DFT results

Within DFT-PBEsol, LiIn2 in Cmcm is found to have a resistivity ρ at 300 K of 30 micro-ohm cm.
Within DFT-r2SCAN, Zr2InC MAX phase in P63/mmc is found to have a resistivity ρ at 300 K of 16 micro-ohm cm.
KRh2As2 in I4/mmm was studied in DFT-PBEsol, where its resistivity ρ at 300 K equals 24 micro-ohm cm.
HfCu2Si2 in I4/mmm was studied in DFT-PBEsol, where its resistivity ρ at 300 K equals 25 micro-ohm cm.
Within DFT-PBEsol, ScNbC2 in R-3m is found to have a resistivity ρ at 300 K of 20 micro-ohm cm.
Zr2MoRu in Fm-3m was studied in DFT-PBEsol, where its resistivity ρ at 300 K equals 11 micro-ohm cm.
LiMgPtAl in F-43m was studied in DFT-r2SCAN, where its resistivity ρ at 300 K equals 6 micro-ohm cm.
ThRh2Si2 in I4/mmm was studied in DFT-r2SCAN, where its resistivity ρ at 300 K equals 22 micro-ohm cm.
SrNiSi in P4/nmm was studied in DFT-r2SCAN, where its resistivity ρ at 300 K equals 25 micro-ohm cm.
Within DFT-r2SCAN, Hf2TlC MAX phase is found to have a resistivity ρ at 300 K of 12 micro-ohm cm.
Within DFT-PBEsol, YThB2N2 in Amm2 is found to have a resistivity ρ at 300 K of 9 micro-ohm cm.
HfTiB4 in P6/mmm was studied in DFT-PBEsol, where its resistivity ρ at 300 K equals 6 micro-ohm cm.